We ran r2SCAN+U+rVV10 on Tl₃AgMn₂Br₉ (P3̄m1) and found that its d_NN(Mn–Br) is 2.58 Å, its d_NN(Ag–Br) is 2.70 Å and its d_NN(Tl–Br) is 3.60 Å.

When La₄N₂Te₃ (C2/m) is calculated with r2SCAN+rVV10, the heat of formation is -1.89 eV per atom.